Simulation summary

We ran MS2 on Ag₇PbP₃S₁₂ in No. 14 and found that its calculated direct band gap is 1.72 eV.